DFT results

β-Si3N4, defect pair of Si-site Ge and Si-site C, charge -1, spin 1/2, about C1 symmetry, nucleus: Si with 4 N at 1.73 to 1.75 Å, 2.71 Å from the atom with the most spin
functional: DD-PBE0 on HSE06 geometries
remark: the isotropic part lacks core polarization
isotropic ²⁹Si hyperfine coupling a: -21.6 MHz
axial ²⁹Si hyperfine coupling b (A∥ = a + 2b): -2.23 MHz

4H-SiC, Si-site Au, 4H polytype, charge -1, spin 1, on the hexagonal site of Si, about Cs symmetry, nucleus: Si with 4 C at 1.83 to 1.89 Å, 3.16 Å from the atom with the most spin, mean of 2 alike
functional: DD-PBE0 on HSE06 geometries
remark: the ground state is unsure; the isotropic part lacks core polarization
isotropic ²⁹Si hyperfine coupling a: 8.09 MHz
axial ²⁹Si hyperfine coupling b (A∥ = a + 2b): 0.18 MHz

zincblende SiGe (F-43m, cubic), defect pair of interstitial H and Ge-site Sn, an ordered alloy, charge 0, spin 1/2, about C3v symmetry, nucleus: Si with 1 H at 1.56 Å, 3 Ge at 2.39 Å and 1 Sn at 2.85 Å, 2.85 Å from the atom with the most spin
functional: r2SCAN on HSE06 geometries
remark: this charge is never the stable one; sensitive to the k-mesh; the isotropic part lacks core polarization
isotropic ²⁹Si hyperfine coupling a: 0.93 MHz
axial ²⁹Si hyperfine coupling b (A∥ = a + 2b): 1.38 MHz

c-Si, defect pair of interstitial F and a substitutional Se atom, charge 0, spin 1/2, about Cs symmetry, nucleus: Si with 4 Si at 2.36 to 2.37 Å, 5.83 Å from the atom with the most spin, mean of 6 alike
functional: DD-PBE0 on HSE06 geometries
remark: probably depends on the cell's size; sensitive to the k-mesh; the isotropic part lacks core polarization
isotropic ²⁹Si hyperfine coupling a: -19.4 MHz
axial ²⁹Si hyperfine coupling b (A∥ = a + 2b): -0.25 MHz